Task: estimate the PET-OMat-S (machine-learned potential) result for Sc2Ni2Si (100) [Immm] (7.8 Å thin film).
Answer: surface formation energy 1.65 J/m2

Q: What does HSE06 give for the (110) surface of Mg2Rh [I4/mmm] (11.2 Å film) (remark: doubtful: it includes the strain energy of another functional's geometry)?
A: The surface formation energy is 1.43 J/m2.